Calculated properties

ScAl2BN4 [Pm] was studied in r²SCAN, where its calculated band gap equals 3.59 eV.

Within GGA-PBEsol, trigonal YScInN3 [P3m1] is found to have an electron effective mass of 0.46 m_e.

Within PBE+D3(BJ), orthorhombic LaGaSe3 [Imma] (remark: doubtful: it includes the strain energy of another functional's geometry) is found to have an energy relative to the R-3c structure of 7.54 meV/atom.

tetragonal Ba2ZrSnO6 [P4/mmm] (6 GPa) was studied in CHGNet 0.3.0 (machine-learned potential), where its volume equals 14.5 Å³/atom.